Relaxed structures from a DFT study of As on Te's site in Mg3CdTe4 (P-43m)

They can include metastable forms and reference structures, such as a clean host or a free molecule. Learned potentials proposed many of the starting structures, and made any amorphous part.

A periodic cell (AsCd12Mg36Te47, charge +3), relaxed in r2SCAN+rVV10:
96
Lattice="6.4584 12.9167 6.4584 6.4584 6.4584 -12.9167 -6.4584 12.9167 -6.4584" pbc="T T T"
Mg 0.056 16.175 -16.113
Te 1.875 23.583 -15.008
Te 1.653 17.965 -14.666
Te 4.701 14.642 -14.585
Te 4.805 27.382 -14.539
Cd 6.381 13.109 -12.961
Mg 3.142 16.276 -12.977
Cd 0.002 19.384 -12.891
Cd 6.484 25.803 -12.875
Mg 3.381 22.396 -12.788
Cd 6.691 19.181 -12.649
Te 4.663 11.437 -11.423
Te 1.526 14.676 -11.345
Te -1.698 17.787 -11.315
Te 4.803 24.197 -11.276
Te 8.075 27.479 -11.264
Te 4.836 17.632 -11.227
Te 1.635 20.952 -11.222
Te 8.176 21.025 -11.163
Mg 3.058 13.011 -9.768
Mg -0.162 16.138 -9.705
Mg 3.256 19.29 -9.67
Mg 6.415 22.576 -9.669
Mg 9.647 25.816 -9.688
Mg 6.531 16.118 -9.649
Mg 9.744 19.387 -9.619
Mg 0.04 22.584 -9.644
Mg 3.252 25.779 -9.611
Mg 5.802 10.028 -9.459
Te 4.804 14.507 -8.162
Te 4.691 8.021 -8.063
Te 1.563 11.361 -8.129
Te 1.617 17.605 -8.123
Te 8.125 17.737 -8.067
Te 4.78 20.973 -8.082
Te 8.021 24.216 -8.111
Te 4.816 27.518 -8.116
Te -1.789 14.573 -8.036
Te 11.316 21.098 -8.035
Te 1.633 24.166 -8.041
Cd 12.537 18.967 -6.804
Cd 0.304 19.611 -6.782
Mg -3.374 16.416 -6.75
Mg 3.066 9.69 -6.51
Mg 9.659 16.086 -6.468
Cd 6.443 19.361 -6.474
Mg 9.556 22.609 -6.481
Cd 6.408 25.857 -6.474
Mg -3.229 9.685 -6.393
Cd -0.045 12.966 -6.442
Mg 3.255 16.109 -6.437
Mg 3.236 22.58 -6.417
Cd 6.105 13.198 -6.109
Te 4.809 11.129 -4.851
Te 1.503 8.175 -4.833
Te -1.731 11.426 -4.801
Te 1.729 14.449 -4.822
Te 8.125 14.496 -4.782
Te 4.854 17.693 -4.837
Te 11.218 17.683 -4.769
Te 1.64 20.939 -4.766
Te 8.027 21.027 -4.829
Te 4.795 24.226 -4.823
Te -1.643 17.303 -4.651
As -3.729 15.673 -4.16
Mg 3.173 6.55 -3.347
Mg -3.145 19.32 -3.284
Mg 9.559 19.36 -3.266
Mg 3.176 25.848 -3.27
Mg -0.105 9.78 -3.222
Mg 3.254 12.788 -3.188
Mg 6.45 16.117 -3.195
Mg 3.314 19.327 -3.209
Mg -0.034 22.541 -3.225
Mg 6.412 22.634 -3.232
Mg -2.977 13.192 -3.061
Mg 0.274 15.942 -3.023
Te 1.463 5.024 -1.773
Te 4.813 14.489 -1.65
Te 1.657 24.137 -1.66
Te 4.779 8.077 -1.644
Te 1.666 11.177 -1.59
Te 8.038 17.743 -1.624
Te 1.709 17.767 -1.582
Te 4.796 21.056 -1.627
Te -1.302 14.456 -1.333
Cd 6.447 12.902 0.013
Mg 3.257 16.094 0.011
Mg 9.659 16.159 -0.029
Cd 6.4 19.387 -0.007
Mg 3.262 9.662 0.078
Te 8.075 14.568 1.609
Te 4.779 17.752 1.622
Te 1.672 8.017 1.672
Te 4.84 11.276 1.684
Mg 6.432 16.163 3.144

A periodic cell (AsCd12Mg36Te47, atomic moments summing to 0.5 μB), relaxed in r2SCAN+rVV10:
96
Lattice="6.4584 12.9167 6.4584 6.4584 6.4584 -12.9167 -6.4584 12.9167 -6.4584" pbc="T T T"
Cd 0.013 19.478 -19.116
Te 1.641 17.754 -14.611
Te 4.809 27.467 -14.555
Mg 3.209 16.159 -12.952
Cd -0.001 19.371 -12.972
Mg 3.202 22.57 -12.981
Cd 6.445 25.821 -12.926
Te 4.792 11.3 -11.347
Te 1.606 14.577 -11.285
Te -1.634 17.74 -11.314
Te 4.809 17.741 -11.308
Te 1.62 20.997 -11.309
Te 8.089 20.987 -11.279
Te 4.794 24.163 -11.329
Te 8.079 27.451 -11.288
Mg 6.482 9.615 -9.943
Mg 3.212 12.921 -9.716
Mg -0.039 16.157 -9.665
Mg 6.448 16.15 -9.715
Mg 3.213 19.367 -9.705
Mg 9.698 19.372 -9.661
Mg 6.43 22.586 -9.712
Mg 3.221 25.801 -9.714
Mg 9.672 25.811 -9.698
Mg 6.443 29.038 -9.681
Mg -3.245 12.92 -9.631
Te 4.867 8.092 -8.196
Te 8.056 11.195 -8.21
Te 1.632 11.277 -8.117
Te 4.814 14.547 -8.124
Te 8.072 17.737 -8.099
Te 1.621 17.751 -8.088
Te 4.796 21.007 -8.096
Te 1.624 24.187 -8.101
Te 8.048 24.194 -8.11
Te 4.799 27.441 -8.103
Te -1.688 14.586 -8.028
Te 11.304 20.976 -8.036
Mg 3.253 9.662 -6.521
Cd -0.002 12.919 -6.481
Cd 6.45 12.863 -6.539
Mg 3.222 16.138 -6.473
Mg 9.657 16.129 -6.473
Cd 0.016 19.424 -6.452
Cd 6.442 19.38 -6.461
Mg 9.655 22.597 -6.496
Mg 3.222 22.613 -6.447
Cd 6.44 25.83 -6.443
Mg -3.293 16.15 -6.296
Te 1.664 8.071 -4.854
Te -1.601 11.247 -4.853
Te 4.823 11.259 -4.867
Te 8.072 14.496 -4.868
As -4.739 14.505 -4.842
Te 1.639 14.541 -4.835
Te 4.813 17.728 -4.834
Te 11.239 17.701 -4.809
Te -1.599 17.771 -4.811
Te 1.633 21.046 -4.779
Te 8.085 21.003 -4.826
Te 4.804 24.205 -4.792
Mg -3.265 12.933 -3.388
Mg 6.454 9.678 -3.251
Mg 3.232 12.892 -3.255
Mg 6.449 16.108 -3.259
Mg 0.003 3.203 -3.184
Mg 3.236 6.433 -3.229
Mg 0.025 9.666 -3.248
Mg -0.001 16.13 -3.23
Mg 9.655 19.346 -3.221
Mg 3.217 19.352 -3.23
Mg 6.444 22.585 -3.228
Mg 0.002 22.652 -3.165
Te -1.65 8.098 -1.666
Te -1.663 14.514 -1.694
Te 1.653 4.802 -1.61
Te 4.817 8.099 -1.645
Te 1.643 11.268 -1.641
Te 4.816 14.529 -1.647
Te 1.633 17.718 -1.629
Te 8.062 17.707 -1.638
Te 4.811 20.985 -1.633
Te 1.598 24.272 -1.522
Cd 0 6.476 -0.04
Mg 3.237 9.69 0.011
Cd -0.011 12.918 -0.032
Cd 6.463 12.917 0.001
Mg 3.23 16.122 0.005
Mg 9.673 16.125 -0.002
Cd 6.444 19.351 0.015
Mg 3.221 22.59 -0.003
Te 1.632 8.09 1.627
Te 4.833 11.285 1.649
Te 8.093 14.539 1.654
Te 4.826 17.704 1.655
Mg 3.223 6.449 3.225

A periodic cell (AsCd12Mg36Te47, charge +2, atomic moments summing to 0.5 μB), relaxed in r2SCAN+rVV10:
96
Lattice="6.4584 12.9167 6.4584 6.4584 6.4584 -12.9167 -6.4584 12.9167 -6.4584" pbc="T T T"
As 2.18 21.794 -16.988
Mg 0.082 16.138 -16.119
Mg 3.348 19.585 -15.952
Te 1.982 23.589 -15.043
Te 4.786 14.622 -14.581
Te 1.664 17.837 -14.577
Cd -0.01 12.944 -12.91
Mg 3.219 16.204 -12.916
Cd 0.011 19.379 -12.902
Mg 3.442 22.402 -12.854
Te 4.71 11.428 -11.409
Te 1.575 14.634 -11.288
Te -1.663 17.785 -11.287
Te 1.681 20.974 -11.282
Te 4.843 24.209 -11.313
Te 4.885 17.688 -11.249
Mg 6.091 9.744 -9.828
Mg 0 9.722 -9.674
Mg -3.216 12.961 -9.697
Mg 3.127 12.971 -9.707
Mg -0.089 16.164 -9.661
Mg 6.563 16.151 -9.669
Mg 3.279 19.334 -9.687
Mg 0.095 22.565 -9.651
Mg 6.457 22.595 -9.702
Mg 3.288 25.789 -9.642
Te 4.849 14.543 -8.158
Te 4.792 8.063 -8.115
Te 1.588 11.351 -8.08
Te 1.672 17.685 -8.135
Te 8.16 17.76 -8.068
Te 4.839 20.998 -8.102
Te 1.679 24.185 -8.065
Te 8.049 24.231 -8.119
Te 4.84 27.504 -8.104
Te -1.749 14.614 -7.996
Cd 12.582 18.994 -6.786
Mg 3.241 3.252 -6.468
Mg 3.17 9.7 -6.519
Mg 9.698 16.107 -6.47
Mg 3.268 16.15 -6.474
Cd 0.131 19.388 -6.532
Cd 6.471 19.377 -6.466
Mg 9.593 22.633 -6.482
Cd 0.004 6.484 -6.427
Mg -3.175 9.704 -6.391
Cd -0.033 12.989 -6.418
Mg -3.252 16.364 -6.424
Mg 3.278 22.594 -6.442
Cd 6.12 13.216 -6.113
Te 1.611 8.162 -4.818
Te 4.849 11.159 -4.819
Te -1.705 11.426 -4.768
Te 1.748 14.506 -4.831
Te 8.153 14.522 -4.788
Te -1.416 17.701 -4.827
Te 4.875 17.715 -4.834
Te 11.261 17.697 -4.755
Te 1.703 20.972 -4.81
Te 8.073 21.032 -4.821
Te 4.829 24.226 -4.807
Mg 0.067 3.256 -3.257
Mg 3.229 6.528 -3.25
Mg -3.072 19.343 -3.343
Mg -3.214 6.451 -3.223
Mg -0.038 9.772 -3.239
Mg 3.263 12.832 -3.201
Mg 0.201 16.102 -3.18
Mg 6.478 16.14 -3.201
Mg 3.327 19.371 -3.213
Mg 9.613 19.378 -3.232
Mg 0.035 22.534 -3.243
Te 4.853 14.504 -1.651
Te 1.697 24.16 -1.651
Te 1.614 4.91 -1.644
Te 4.881 8.073 -1.629
Te 1.708 11.192 -1.605
Te 8.075 17.75 -1.614
Te 1.749 17.756 -1.602
Te -1.617 20.957 -1.623
Te 4.852 21.052 -1.605
Te -1.293 14.49 -1.494
Cd 0 6.592 -0.055
Mg 3.315 9.649 0.04
Cd 6.489 12.903 0.004
Mg 3.307 16.117 0.013
Cd 0.078 19.356 0
Cd 0.22 12.79 0.163
Te 8.116 14.562 1.618
Te 1.669 21.014 1.641
Te 1.695 8.052 1.658
Te 4.883 11.273 1.672
Te 1.741 14.57 1.713
Te 4.854 17.744 1.655
Mg 3.313 12.927 3.264
Te 4.876 14.636 4.867

A periodic cell (AsCd6Mg18Te23, charge +1), relaxed in r2SCAN+rVV10:
48
Lattice="6.4584 -6.4584 6.4584 6.4584 -6.4584 -6.4584 6.4584 12.9167 0" pbc="T T T"
Te 11.25 -1.666 -4.835
Te 8.089 1.644 -4.838
As 7.417 -5.495 -4.476
Te 11.952 5.493 -4.52
Mg 9.464 -6.546 -3.189
Mg 6.376 -3.446 -3.196
Mg 9.664 -0.019 -3.234
Mg 13.02 3.33 -3.06
Mg 9.787 6.57 -3.06
Te 11.183 -4.864 -1.699
Te 8.068 -1.723 -1.73
Te 14.469 -1.601 -1.715
Te 4.881 1.581 -1.714
Te 11.263 1.654 -1.684
Te 8.127 4.826 -1.649
Te 8.171 -8.16 -1.36
Te 4.762 -4.737 -1.366
Mg 15.877 -3.486 -0.359
Mg 3.458 3.45 -0.347
Cd 6.495 -0.073 -0.055
Cd 12.849 -6.422 -0.028
Mg 9.667 -3.237 -0.035
Cd 12.885 0.037 -0.009
Mg 9.676 3.203 -0.009
Cd 6.494 6.425 0.023
Mg 9.793 -9.783 0.136
Cd 6.457 -6.455 0.088
Mg 3.131 -3.131 0.139
Te 11.274 -1.645 1.587
Te 4.765 -1.507 1.645
Te 8.072 1.604 1.596
Te 11.252 4.779 1.637
Te 11.4 -8.138 1.659
Te 8.111 -4.788 1.662
Te 14.592 1.536 1.673
Te 7.999 8.126 1.689
Mg 9.738 -6.489 3.122
Mg 6.402 -3.166 3.121
Mg 12.931 -3.174 3.194
Mg 9.686 -0.014 3.165
Mg 6.408 3.151 3.193
Mg 12.933 3.201 3.154
Mg 9.663 6.449 3.152
Te 8.167 -8.144 4.691
Te 4.766 -4.759 4.686
Te 8.024 -1.594 4.772
Te 11.339 1.575 4.779
Cd 6.817 -6.096 5.978

A periodic cell (AsCd6Mg18Te23, charge +1), relaxed in r2SCAN+rVV10:
48
Lattice="6.4584 -6.4584 6.4584 6.4584 -6.4584 -6.4584 6.4584 12.9167 0" pbc="T T T"
As 7.807 -4.069 -5.601
Te 8.18 1.57 -4.859
Te 11.375 4.976 -4.905
Mg 6.436 -3.103 -3.536
Mg 6.582 3.183 -3.275
Mg 12.867 3.23 -3.345
Mg 9.743 -0.069 -3.241
Mg 9.728 6.442 -3.218
Mg 9.999 -6.874 -2.875
Te 4.885 -4.717 -1.78
Te 8.139 -1.764 -1.747
Te 4.978 1.509 -1.739
Te 11.3 1.609 -1.673
Te 17.429 1.642 -1.729
Te 11.316 -4.845 -1.628
Te 14.527 -1.688 -1.566
Te 8.171 4.747 -1.632
Te 14.391 4.821 -1.626
Cd 6.598 -0.108 -0.083
Cd 6.552 6.44 -0.071
Mg 9.668 9.687 -0.104
Mg 9.637 -3.305 0.004
Mg 16.22 -3.182 0.043
Cd 12.872 -0.017 0.022
Mg 9.703 3.11 0.037
Mg 15.954 3.197 0.033
Cd 12.793 6.542 -0.016
Cd 12.817 -6.473 0.151
Mg 3.724 2.976 0.167
Te 4.845 -1.647 1.549
Te 11.003 -8.013 1.635
Te 11.278 -1.759 1.645
Te 11.236 4.81 1.604
Te 8.102 8.112 1.567
Te 8.004 -4.812 1.653
Te 8.145 1.434 1.714
Te 14.469 1.576 1.717
Te 5.014 4.825 1.679
Mg 6.283 -3.349 3.238
Mg 6.568 3.151 3.245
Mg 12.843 3.233 3.245
Mg 9.536 6.357 3.158
Mg 9.523 -6.428 3.321
Mg 9.79 -0.154 3.304
Te 11.247 1.573 4.859
Te 14.416 4.854 4.882
Te 7.806 -2.17 5.347
Cd 6.438 -6.128 6.321

A periodic cell (AsCd6Mg18Te23, charge +2, atomic moments summing to 0.5 μB), relaxed in r2SCAN+rVV10:
48
Lattice="6.4584 -6.4584 6.4584 6.4584 -6.4584 -6.4584 6.4584 12.9167 0" pbc="T T T"
Te 8.118 1.592 -4.82
Te 11.287 4.806 -4.843
Te 10.704 -2.222 -4.502
As 8.853 -4.089 -4.275
Mg 12.96 3.238 -3.269
Mg 9.741 6.518 -3.294
Mg 9.856 -6.371 -3.222
Mg 6.592 -3.079 -3.196
Mg 12.945 -3.39 -3.091
Mg 9.553 0.019 -3.085
Te 8.138 -8.022 -1.761
Te 4.934 -4.8 -1.731
Te 14.546 -1.637 -1.678
Te 4.889 1.536 -1.739
Te 11.328 1.618 -1.7
Te 8.179 4.773 -1.728
Te 8.155 11.208 -1.7
Te 11.344 -4.885 -1.426
Te 8.073 -1.579 -1.411
Cd 6.818 6.797 -0.468
Mg 3.194 3.149 -0.41
Cd 6.495 -6.465 -0.079
Mg 16.091 3.248 -0.066
Mg 3.316 -3.273 -0.046
Mg 16.098 -3.229 0.01
Cd 12.925 -0.007 -0.035
Mg 9.757 3.21 -0.028
Cd 12.957 -6.574 0.115
Mg 9.707 -3.238 0.099
Cd 6.413 0.06 0.119
Te 11.29 -8.212 1.62
Te 8.091 -4.877 1.626
Te 4.788 -1.633 1.62
Te 11.315 -1.604 1.639
Te 14.558 1.624 1.575
Te 8.109 1.692 1.627
Te 11.322 4.838 1.563
Te 8.116 8.088 1.588
Mg 9.71 -6.516 3.137
Mg 6.446 -3.26 3.13
Mg 12.916 3.213 3.128
Mg 9.681 6.401 3.143
Mg 12.929 -3.23 3.162
Mg 9.673 -0.009 3.166
Te 8.015 -1.618 4.729
Te 11.225 8.121 4.733
Te 11.218 1.676 4.765
Cd 12.548 6.074 5.988

A periodic cell (AsCd12Mg36Te47, charge +2, atomic moments summing to 0.5 μB), relaxed in r2SCAN+rVV10:
96
Lattice="6.4584 12.9167 6.4584 6.4584 6.4584 -12.9167 -6.4584 12.9167 -6.4584" pbc="T T T"
Mg 3.234 12.891 -16.119
Mg 0.055 16.145 -16.096
Te 4.807 14.577 -14.56
Te 1.672 17.855 -14.606
Te 4.823 27.438 -14.53
Te 4.854 20.954 -14.255
Mg 3.212 16.194 -12.953
Cd 0.016 12.932 -12.913
Cd 6.393 12.991 -12.873
Mg -3.221 16.158 -12.912
Cd 0.021 19.403 -12.903
Mg 3.205 9.7 -12.839
Cd 6.443 25.825 -12.845
Cd 6.527 19.262 -12.733
Mg 3.214 22.598 -12.719
Te 4.844 11.295 -11.254
Te 1.664 14.565 -11.296
Te -1.623 17.753 -11.286
Te 8.089 14.525 -11.219
Te 4.809 17.656 -11.205
Te 1.596 20.972 -11.16
Te 8.108 21.036 -11.226
Te 4.843 24.217 -11.178
Te 8.097 27.455 -11.242
Mg 3.237 6.505 -9.65
Mg -0.014 9.684 -9.661
Mg 3.229 12.931 -9.67
Mg -0.016 16.116 -9.736
Mg 9.663 19.39 -9.652
Mg 6.565 9.885 -9.623
Mg 6.462 16.113 -9.598
Mg 3.243 19.319 -9.649
Mg 6.46 22.591 -9.613
Mg 3.222 25.83 -9.606
Mg 9.507 12.921 -9.478
Te 4.94 8.131 -8.159
Te 1.659 11.263 -8.097
Te -1.584 14.444 -8.132
Te 1.626 17.639 -8.06
Te 8.112 17.733 -8.051
Te 4.804 20.975 -8.061
Te 11.271 21.078 -8.077
Te 8.113 24.19 -8.052
Te 4.842 27.491 -8.069
Te 4.788 14.547 -8.028
Te 1.609 24.177 -8.043
Te 8.031 11.337 -7.783
Mg -3.262 16.123 -6.84
Cd 12.544 18.995 -6.812
Cd 0.333 19.713 -6.805
Mg 3.28 9.661 -6.495
Cd -0.005 6.481 -6.443
Mg -3.216 9.656 -6.387
Cd 0.071 12.853 -6.419
Mg 3.24 16.13 -6.356
Mg 9.655 16.095 -6.424
Cd 6.466 19.373 -6.434
Mg 3.251 22.608 -6.44
Cd 6.332 13.004 -6.255
Te 1.65 8.115 -4.837
Te -1.616 11.291 -4.8
Te 1.609 14.534 -4.764
Te 4.845 17.741 -4.785
Te 11.261 17.701 -4.758
Te 1.656 21.003 -4.763
Te 8.082 21.006 -4.787
Te 4.849 24.189 -4.833
Te 4.737 11.258 -4.743
Te 8.094 14.57 -4.721
Te -2.234 17.147 -4.44
As -4.09 15.283 -4.234
Mg 3.201 6.436 -3.272
Mg 3.229 25.815 -3.296
Mg 0.028 9.684 -3.206
Mg 6.414 9.706 -3.186
Mg -3.039 13.011 -3.177
Mg 6.466 16.178 -3.151
Mg 3.253 19.329 -3.183
Mg -0.027 22.587 -3.217
Mg 3.193 12.909 -3.143
Mg -0.005 15.955 -3.036
Te 1.516 4.877 -1.679
Te 4.723 8.093 -1.605
Te 1.631 11.248 -1.559
Te 4.809 14.561 -1.608
Te 1.565 17.748 -1.639
Te 8.116 17.784 -1.597
Te 4.801 21.019 -1.614
Te 1.691 24.162 -1.637
Cd 6.441 12.926 0.012
Mg 3.188 16.152 -0.012
Mg 3.221 9.704 0.111
Te 8.097 14.557 1.627
Te 4.788 17.751 1.603
Te 4.83 11.309 1.694
Mg 6.428 16.15 3.147

A periodic cell (AsCd6Mg18Te23, charge +2, atomic moments summing to 0.5 μB), relaxed in r2SCAN+rVV10:
48
Lattice="6.4584 -6.4584 6.4584 6.4584 -6.4584 -6.4584 6.4584 12.9167 0" pbc="T T T"
Cd 12.756 6.384 -6.247
Te 8.142 1.612 -4.779
Te 10.978 4.853 -4.756
Te 11.346 -1.639 -4.71
As 7.845 -5.651 -4.032
Mg 10.236 -6.449 -3.36
Mg 12.678 3.285 -3.264
Mg 9.691 -0.017 -3.176
Mg 6.473 3.185 -3.232
Mg 9.417 6.548 -3.192
Mg 6.381 -3.507 -3.116
Te 7.781 -7.462 -2.114
Te 8.152 -1.835 -1.732
Te 11.357 -11.28 -1.571
Te 14.529 -1.584 -1.615
Te 4.916 1.482 -1.628
Te 11.229 1.663 -1.572
Te 7.973 4.841 -1.569
Te 10.971 8.154 -1.56
Te 11.447 -4.845 -1.545
Te 1.564 -1.508 -1.492
Mg 3.73 3.536 -0.32
Mg 16.064 -3.262 -0.061
Mg 9.74 -3.29 0.013
Cd 6.626 -0.153 -0.048
Cd 12.858 -0.006 0.018
Mg 9.624 3.27 0.022
Cd 13.025 -6.523 0.09
Cd 6.462 6.539 0.113
Cd 12.65 6.633 0.065
Mg 9.549 9.785 0.138
Mg 9.879 -9.809 0.172
Te 8.172 -4.969 1.586
Te 5.048 -1.828 1.6
Te 8.113 1.573 1.617
Te 14.412 1.792 1.59
Te 11.398 -8.174 1.714
Te 11.285 -1.673 1.659
Te 11.206 4.868 1.67
Te 8.023 8.195 1.794
Mg 9.73 0.007 3.229
Mg 9.71 -6.554 3.26
Mg 6.647 -3.378 3.26
Mg 6.567 3.189 3.255
Mg 12.852 3.348 3.315
Mg 9.661 6.511 3.293
Te 8.155 -1.677 4.848
Te 11.295 1.642 4.859

A periodic cell (AsCd6Mg18Te23, charge +3), relaxed in HSE06 with forces of up to 0.19 eV/Å left:
48
Lattice="6.4584 -6.4584 6.4584 6.4584 -6.4584 -6.4584 6.4584 12.9167 0" pbc="T T T"
Te 11.264 4.851 -4.746
Te 11.338 -2.125 -4.645
Te 8.235 1.543 -4.643
As 9.298 -3.77 -4.242
Mg 9.585 6.488 -3.271
Mg 9.93 -0.079 -3.25
Mg 12.913 3.284 -3.165
Mg 9.95 -6.22 -3.041
Mg 5.755 -2.971 -2.866
Te 8.39 -2.319 -2.274
Te 8.107 -7.888 -1.76
Te 11.194 -11.163 -1.692
Te 4.716 1.616 -1.706
Te 8.084 4.741 -1.686
Te 14.699 -1.627 -1.553
Te 11.354 1.585 -1.612
Te 11.053 8.004 -1.457
Te 11.617 -4.89 -1.37
Mg 3.162 3.425 -0.325
Cd 6.707 6.694 -0.344
Mg 9.756 3.238 -0.064
Mg 15.986 3.307 -0.085
Mg 9.815 -3.389 0.015
Cd 12.982 -0.042 0.009
Cd 12.918 6.437 0.016
Mg 16.154 -3.27 0.127
Mg 9.487 9.686 0.116
Cd 13.109 -6.573 0.275
Cd 6.073 0.419 0.366
Te 11.123 -8.047 1.588
Te 8.001 -4.736 1.586
Te 11.323 -1.696 1.579
Te 4.676 -1.569 1.643
Te 8.232 1.578 1.566
Te 14.52 1.681 1.604
Te 11.278 4.819 1.613
Te 7.964 8.03 1.722
Mg 9.501 -6.416 3.156
Mg 12.905 -3.29 3.191
Mg 6.388 -3.163 3.167
Mg 9.777 -0.076 3.164
Mg 12.861 3.204 3.196
Mg 9.702 6.444 3.193
Mg 6.799 3.028 3.453
Te 7.983 -1.513 4.699
Te 11.199 1.641 4.816
Te 14.501 4.812 4.809
Cd 12.444 6.142 6.059

A periodic cell (AsCd6Mg18Te23, charge +2, net moment 1 μB), relaxed in HSE06 with forces of up to 0.14 eV/Å left:
48
Lattice="6.4584 -6.4584 6.4584 6.4584 -6.4584 -6.4584 6.4584 12.9167 0" pbc="T T T"
Te 11.261 4.809 -4.766
Te 8.136 1.584 -4.695
As 8.676 -4.043 -4.062
Mg 6.063 -3.2 -3.277
Mg 9.908 -0.02 -3.342
Mg 9.632 6.486 -3.251
Mg 6.446 3.219 -3.199
Mg 12.934 3.202 -3.224
Mg 9.713 -6.297 -2.986
Te 8.471 -2.252 -2.196
Te 11.241 -11.178 -1.664
Te 8.037 -8.029 -1.659
Te 8.125 4.794 -1.678
Te 11.564 -4.854 -1.566
Te 14.666 -1.627 -1.588
Te 11.328 1.587 -1.621
Te 4.689 1.703 -1.602
Te 11.21 8.063 -1.588
Mg 9.738 3.24 -0.059
Cd 6.547 6.484 -0.108
Mg 9.869 -3.417 0.032
Cd 12.959 -0.054 -0.005
Mg 16.04 3.274 -0.024
Cd 12.883 6.435 0.036
Mg 9.631 9.713 0.016
Cd 13.066 -6.514 0.108
Mg 16.135 -3.296 0.071
Mg 3.22 3.43 0.063
Cd 6.053 0.391 0.393
Te 11.157 -7.989 1.572
Te 8.031 -4.762 1.592
Te 11.3 -1.675 1.612
Te 8.21 1.585 1.593
Te 14.531 1.642 1.61
Te 5.056 4.787 1.612
Te 11.255 4.824 1.647
Te 8.081 8.101 1.618
Te 4.662 -1.567 1.724
Mg 9.576 -6.376 3.218
Mg 6.444 -3.157 3.196
Mg 9.75 -0.056 3.242
Mg 12.877 3.188 3.193
Mg 9.675 6.494 3.201
Mg 6.667 3.217 3.26
Te 8.094 -1.637 4.809
Te 11.269 1.627 4.837
Te 14.538 4.813 4.778
Cd 12.472 6.094 6.058

A periodic cell (AsCd6Mg18Te23, charge +1), relaxed in HSE06:
48
Lattice="6.4584 -6.4584 6.4584 6.4584 -6.4584 -6.4584 6.4584 12.9167 0" pbc="T T T"
Te 11.235 4.807 -4.76
Te 8.123 1.563 -4.721
As 8.348 -4.219 -4.226
Mg 6.033 -3.44 -3.445
Mg 9.845 -0.12 -3.342
Mg 12.899 3.195 -3.195
Mg 9.595 6.475 -3.236
Mg 9.62 -6.214 -3.1
Te 8.4 -2.327 -2.317
Te 11.241 -11.165 -1.656
Te 8.03 -8.021 -1.682
Te 8.087 4.776 -1.684
Te 11.534 -4.902 -1.598
Te 14.64 -1.619 -1.582
Te 11.266 1.565 -1.637
Te 4.698 1.707 -1.595
Te 11.128 8.059 -1.56
Mg 9.805 -3.389 -0.102
Cd 6.569 6.526 -0.097
Mg 3.188 -3.156 0.046
Cd 12.915 -0.041 -0.003
Mg 9.71 3.231 -0.049
Mg 16.027 3.308 -0.029
Cd 12.874 6.459 0.002
Cd 13.038 -6.556 0.081
Mg 16.118 -3.304 0.059
Mg 3.22 3.315 0.247
Cd 6.087 0.367 0.36
Te 11.135 -8.005 1.595
Te 8.036 -4.748 1.571
Te 11.257 -1.7 1.577
Te 8.197 1.591 1.632
Te 14.514 1.651 1.605
Te 5.094 4.842 1.58
Te 11.249 4.835 1.636
Te 8.091 8.139 1.641
Te 4.699 -1.557 1.751
Mg 9.588 -6.358 3.209
Mg 12.878 -3.261 3.224
Mg 6.489 -3.14 3.225
Mg 12.884 3.226 3.201
Mg 9.673 6.496 3.214
Mg 9.744 -0.082 3.258
Mg 6.601 3.237 3.263
Te 8.071 -8.06 4.807
Te 11.278 1.642 4.819
Te 8.168 -1.693 4.875
Cd 12.502 6.165 6.139

A periodic cell (AsCd6Mg18Te23, net moment 1 μB), relaxed in HSE06:
48
Lattice="6.4584 -6.4584 6.4584 6.4584 -6.4584 -6.4584 6.4584 12.9167 0" pbc="T T T"
Cd 6.519 -6.438 -6.213
As 8.133 -4.733 -4.849
Te 11.314 -1.603 -4.804
Te 11.253 4.786 -4.792
Mg 9.593 -6.471 -3.468
Mg 6.435 -3.301 -3.442
Mg 9.649 -0.011 -3.248
Mg 12.904 3.182 -3.222
Mg 9.657 6.452 -3.229
Te 11.194 -4.866 -1.754
Te 8.085 -8.073 -1.711
Te 4.843 -4.832 -1.698
Te 8.049 -1.712 -1.733
Te 14.554 -1.639 -1.639
Te 11.252 1.609 -1.631
Te 4.812 1.653 -1.604
Te 8.087 4.804 -1.634
Te 11.368 -11.286 -1.525
Te 1.637 -1.578 -1.543
Cd 12.866 -6.453 -0.08
Mg 9.664 -3.255 -0.06
Cd 6.469 -0.046 -0.063
Mg 9.662 -9.654 -0.03
Mg 3.264 -3.262 -0.023
Mg 16.138 -3.25 -0.015
Cd 12.914 -0.003 -0.001
Mg 9.687 3.222 0.021
Cd 6.496 6.461 0.014
Cd 12.917 6.451 -0.039
Mg 3.225 3.214 0.116
Te 11.228 -8.043 1.6
Te 8.083 -4.832 1.618
Te 14.507 -4.838 1.598
Te 4.866 -1.681 1.605
Te 11.263 -1.66 1.595
Te 8.087 1.592 1.618
Te 14.537 1.659 1.631
Te 11.3 4.834 1.64
Te 8.143 8.077 1.66
Mg 12.896 -3.235 3.218
Mg 9.709 -0.013 3.224
Mg 6.459 3.208 3.218
Mg 9.674 -6.431 3.258
Mg 6.49 -3.235 3.257
Mg 12.937 3.27 3.27
Mg 9.751 6.464 3.291
Te 11.309 1.627 4.827
Te 8.125 -1.647 4.853
